At the DFT-LDA level, a freestanding sheet of AlInTe3 (#160) (2 layers) shows a theoretical Eg of 0.00 eV.